At the PBEsol level, the band of the Si-O stretch of OH bonded to Si (mixed with the bend of OH bonded to Si; motion of the slab's own bonds; the higher in wavenumber of 2 such; 2 modes per cell) at the reacting site before the step O-H* + SiMe3(NMe2) → O-SiMe3* + HNMe2 on Si$_{0.5}$Ge$_{0.5}$(100), with OH on each dimer's Si and H on its Ge, on alternate sides of the row (1.2 nm² cell) (remark: one random arrangement of the alloy) shows a d$_{avg}$ of the bonds involved in the stretching mode of 1.670 angstrom.
According to PBEsol + non-self-consistent spin-orbit coupling on rescaled r²SCAN geometries, a free-standing 1.28 nm thick (0001) film of WC (P-6m2) (9 atomic layers, both faces W-terminated, with 6.8 N atoms/nm² adsorbed in an ordered layer on the top face, 300 K, current along [11-20]) (remark: not checked against measurements) has a ballistic conductance normalised to width of 7.66 G₀/nm, a G$_{ballistic}$/A of 0.466 ×10¹⁵ S/m², a specific ballistic conductance (G/A) divided by its bulk value of 1.56, a (σ/τ)/(σ/τ)_bulk at equal constant τ of 1.35 and a ballistic conductance normalised by that of the bare film for the same transport direction of 1.09.
At the r²SCAN+rVV10 level, the band of the antisymmetric deformation of CH3 bonded to N (3 modes per cell) at the reacting site after the step SiMe3(NMe2) → SiMe3* + NMe2* on Mo(110), with half a layer of O in threefold hollows (2×1) (1.1 nm² cell) (remark: not checked against measurements; the product may have lower forms) shows an infrared intensity I$_⊥$ (per cell, field perpendicular to the surface plane) of 0.7 km/mol.
According to harmonic transition-state theory on RPBE//rev-vdW-DF2, the reaction Ru(CH2CHCH2)2(cod)* → Ru(CH2CHCH2)(CH2CCH2)(cod)* + H* on Ru(0001) precovered with 10.1 H per nm² (1.59 nm² cell, cod: 1,5-cyclooctadiene) (remark: the search may have missed a lower arrangement of the layer; may be too fast, as any rise to the separated fragments isn't counted; the reactant is unbound in this method, so this means little) has a log10(k$_f$/s⁻¹) at 200 °C of 5.2, a log10(k$_f$/s⁻¹) at 300 °C of 6.5 and a log10(k$_f$/s⁻¹) at 400 °C of 7.4.
According to PBEsol on r²SCAN+rVV10 geometries, a T-phase (P4mm) PbZr$_{0.5}$Ti$_{0.5}$O$_3$ (001) layer between two grounded Ni (001) contacts (16 cation planes thick, ending in (Zr,Ti)O2 below and PbO above, ordered alloy, fcc Ni strained to fit the film, single domain) (remark: not checked against measurements; an interface reacted) has an energy of the up-polarized state relative to the down-polarized state of -0.40 J/m^2.
At the HSE06 level, carbon substituting for oxygen together with added hydrogen near the amorphous HfO$_2$/amorphous InGa$_3$Zn$_2$O$_8$ interface (0.1 Å into the amorphous HfO2 from interface 1) (remark: one site in one model; one charge is only metastable; the glass itself may hold the carrier; this method missed its lab check) shows an E$_t$ − E$_v$ (0/-1), a-InGa$_3$Zn$_2$O$_8$ of 2.98 eV.
According to r2SCAN, an In atom (with a share of the trapped electrons; neighbours O at 2.19, 2.32, 2.33 and 2.62 Å; nearest metal In at 2.94 Å; 1.34 Å from the defect) at an O vacancy (charge 0; the missing O was bonded to 2 In and 1 Ga; nearest metals In at 1.3 Å, In at 1.9 Å, Ga at 2.6 Å, Zn at 3.1 Å and In at 3.9 Å) in amorphous mixed oxide of indium, gallium and zinc in the atomic proportions 4:1:1 (remark: a learned potential made the glass) has a number of s electrons gained within the atom's sphere on introducing the defect of 0.24.
At the ωB97M-V//r²SCAN+rVV10 level, the etch step *HfF4 + *O + HF(g) + HF(g) → *HfF4-F + *O-H + HF(g) (HF splitting its H-F bond over HfF4 and O, with a second HF as the proton's relay) on m-HfO$_2$($\bar{1}$11) fluorinated to 18.3 F per nm² (at a site where one Hf atom starts bonded to O at 1.96, O at 1.98, O at 2.22, F at 2.01, F at 2.05, F at 2.14, F at 2.34 Å, 1.31 nm² cell) (remark: not checked against measurements; the surface is metastable, as it has a lower form) shows a reaction barrier with respect to the adsorbed reactant of 1.41 eV and an energy of the transition state relative to the isolated reactants of 0.17 eV.
At the RPBE on PBEsol geometries level, Sn substituting for Zr at an ⟨a⟩-type edge dislocation on the prismatic plane in Zr (P6$_3$/mmc) (Burgers vector 1/3⟨11-20⟩, line along [0001], glide plane (1-100), one defect per 10.2 Å of line) (remark: the same calculation in r2SCAN missed its lab check in other metals) shows a dislocation binding energy E$_b$ (E$_b$ > 0 means attraction) of 0.35 eV.
At the HSE06 level, the S$_{Si}$–O$_{i}$ center in diamond cubic Si (Fd$\bar{3}$m) (in its lowest form at each charge) shows a ΔV$_{rel}$ (q = +2, E$_F$ = E$_V$) of 11.0 Å³, an Ω$_{rel}$ for q = +2 with E$_F$ at the conduction-band minimum of 5.3 Å³, a biaxial strain coefficient of the defect formation energy ((001) plane, tensile positive), lowest value over all orientations, charge state +2, Fermi energy at the valence-band edge of -86 meV/%, a largest (most positive) strain derivative of the formation energy among defect orientations, (001) biaxial tension, charge state +2, Fermi level at the valence band maximum of -81 meV/%, a strain derivative of the defect formation energy for uniaxial stress along [110] (tensile strain positive), charge state +2, E$_F$ at the VBM, minimum over defect orientations of -91 meV/% and a max ∂E$_{form}$/∂ε for [110] uniaxial stress, tension positive, maximum taken over orientations, charge state q = +2, ε$_F$ = VBM of 11 meV/%.
According to r2SCAN, the O atom (of those within 4 Å) whose 1s level changes most at an O vacancy (charge 0) in In$_2$O$_3$ in the amorphous state (remark: such values missed their lab check; a learned potential made the glass; most sites may ionize in a larger cell; some sites aren't minima in HSE06; some sites include a lasting rearrangement of the glass) has a 21-site mean of the magnitude of C_Q = eQV_zz/h for O-17 of 3.49 MHz, a minimum magnitude of the ¹⁷O quadrupolar coupling constant C_Q over 21 sites of 1.33 MHz, a maximum absolute nuclear quadrupole coupling constant C_Q of oxygen-17 among 21 sites of 5.85 MHz, a SD (1σ) of abs(C_Q) for ¹⁷O over 21 sites of 1.37 MHz, an average absolute quadrupolar coupling constant C_Q of O-17, 8 sites bonded to 3 In of 4.83 MHz and an average absolute quadrupolar coupling constant C_Q of O-17, 13 sites bonded to 4 In of 2.66 MHz.
At the TASK level, an O vacancy with added 2 H near the interface of SiO2 on the polar faces of 4H-SiC (0.7 Å into the amorphous SiO2 from interface 2, the C face, (000-1), of 4H-SiC against SiO2) (remark: one site in one model; one charge is only metastable; the passivant doesn't stay bonded at the defect; its depth differs with its charge; the same calculation in HSE06 missed its lab check) shows an ε(+2/0) − E$_{VBM}$, 4H-SiC of -1.57 eV and an ε(+1/0) − E$_{VBM}$, 4H-SiC of -4.64 eV.
According to r2SCAN, a Ga atom (bonded to 4 O; 2.57 Å from the defect) at interstitial H (charge +1; as a hydroxyl; nearest metals Ga at 2.4 Å, Ga at 2.6 Å, Ga at 2.6 Å, In at 2.6 Å and In at 2.9 Å) in amorphous mixed oxide of indium, gallium and zinc in the atomic proportions 3:2:1 (remark: such values missed their lab check; a learned potential made the glass) has a ⁷¹Ga quadrupolar coupling constant C_Q of -20.3 MHz and an EFG asymmetry parameter η of 0.45.
According to ωB97X-D3(BJ), the gas-phase ligand exchange MoO2I2 + TiCl4 → MoO2ClI + TiCl3I has an entropy change of the reaction at 298 K and 1 bar of 17.3 J/(mol K) and a reaction zero-point energy change ΔE$_{ZPE}$ of 0.1 kJ mol⁻¹.
At the r2SCAN level, the arsenic dangling bond backed by one indium and two gallium atoms in the vicinity of the Al$_2$O$_3$/In$_{0.5}$Ga$_{0.5}$As(110) interface (1.0 Å into the In0.5Ga0.5As from interface 1, the upper (110) face of In0.5Ga0.5As against Al2O3, total charge 0, reaction: As• + NH3 → As-NH2 + H) (remark: one path at one site in one model; the released atom ends up bonded, not free; an end point may not be fully relaxed; more than one step, with one saddle converged; not checked against measurements) shows an E$_{TS}$ relative to neutral DB + NH$_3$(g) of 1.92 eV.
At the HSE06 level, a silicon vacancy close to the Si(001)/Si$_2$N$_2$O interface (0.9 Å into the Si from interface 1, at a site bonded to 2 N + 2 Si) (remark: one site in one model; a nearby site is lower; a lower state of another sort isn't counted; includes a wider rearrangement of the stack; the carrier is trapped on other atoms nearby; its rebonding leaves an atom further out short of a bond; this method missed its lab check) shows a Fermi energy relative to the Si VBM at which charge states +2 and +1 are equally stable of 0.17 eV, a thermodynamic transition level (+2/+1), energy below the conduction band minimum of Si of 0.96 eV, an E$_t$ − E$_v$ (+2/+1), a-Si$_2$N$_2$O of 1.67 eV, a (+2/+1) charge transition level below the CBM of amorphous Si$_2$N$_2$O of 3.34 eV, a Fermi energy relative to the Si VBM at which charge states +1 and 0 are equally stable of 0.42 eV and a thermodynamic transition level (+1/0), energy below the conduction band minimum of Si of 0.70 eV.